Calculated properties

An atomically thin sheet of Nb3S4 (P-3m1) (1 monolayer) was studied in rVV10, where its work function equals 5.81 eV. A (110) film of NbRhAl2 (about 8 Å thick (on the ordered crystal's own axes), with Ru for the outermost Al) was studied in DFT (PBEsol), where its work function equals 4.85 eV. an ordered NbW0.8Mo0.2(1 0 1) slab (P4/mmm) (slab thickness = 12.6 Å) was studied in r2SCAN+SOC, where its work function equals 3.86 eV. Within DFT (r2SCAN), a (100)-oriented film of Zr4N5 (slab thickness of about 11 Å) is found to have a work function of 2.25 eV. Within DFT (LDA), a Ni3Ge2(0001) slab (R-3m) (slab thickness = 18.3 Å) is found to have a work function of 4.81 eV. Within HISS, the (11-20) surface of TiSe (P-6m2) (11.8 Å film) is found to have a work function of 3.69 eV. a Nb5S2(1 1 0) slab (I4/mmm) (slab thickness = 7.1 Å) was studied in BLYP, where its work function equals 3.53 eV. Within N12, the (110) surface of Sr4RhAg (C2/c) (14.3 Å film) is found to have a work function of 2.49 eV.